DFT results

HSE06 hybrid DFT run on alpha-quartz SiO2 in P3221, B on Si's site next to C on Si's site (remark: the host may rearrange around B_Si–C_Si(+1)) finished: pairing energy for Fermi level at the valence band maximum (positive = bound) = 0.67 eV
r2SCAN meta-GGA run on monoclinic ZrO₂ in P2₁/c, monoclinic, complex formed by Ti substituting for Zr and a Zr-site vacancy (remark: Ti_Zr–v_Zr can rearrange into a lower defect; v_Zr can rearrange into a lower defect) finished: pairing energy for (Ti(Zr)–V(Zr))⁴⁻ from Ti(Zr)⁰ + V(Zr)⁴⁻ (positive = bound) = 0.50 eV
HSE06 hybrid DFT run on monoclinic HfO₂ in P2₁/c, monoclinic, complex formed by Sr substituting for Hf and Zr substituting for Hf (remark: the host may rearrange around Sr_Hf(0)) finished: pairing energy for (Sr(Hf)–Zr(Hf))⁰ from Sr(Hf)⁰ + Zr(Hf)⁰ (positive = bound) = -0.45 eV
HSE06 hybrid DFT run on monoclinic ordered Hf₀.₅Zr₀.₅O₂ in Pc, monoclinic, complex formed by Al substituting for Hf and Ta substituting for Hf, alloy with ordered site occupancy (remark: the host may rearrange around Al_Hf–Ta_Hf(+2); the host may rearrange around Al_Hf(+1)) finished: pairing energy for (Al(Hf)–Ta(Hf))²⁺ from Al(Hf)¹⁺ + Ta(Hf)¹⁺ (positive = bound) = 0.14 eV
HSE06 hybrid DFT run on θ-Al₂O₃ in C2/m, monoclinic, aluminum–oxygen divacancy (remark: v_Al(+2) can rearrange into a lower defect; the host may rearrange around v_Al(+2)) finished: pairing energy for Fermi level at the valence band maximum (positive = bound) = 0.66 eV